First-principles data

Formula	Space group	System	Functional	Remark	Line energy of the dislocation, sum of core energy and elastic strain energy [eV/Å]
gallium mononitride (GaN)	P63mc, No. 186	edge-type threading dislocation, Burgers vector 1/3⟨11-20⟩, line along [0001], glide plane (1-100), core structure: 8 ring, dipole array with cores 18 Å apart	HSE06 on r2SCAN geometries	not checked against measurements	2.457